Simulation summary

RPBE at r2SCAN's lattice gives the N_Se–V_Se complex in zinc selenide (charge state -1, Cs symmetry) (remark: the structure may be metastable in r2SCAN) a mean distance from N to 4 Zn neighbours (for the defect's N, 64-site cell, one k-point) of 1.975 Å.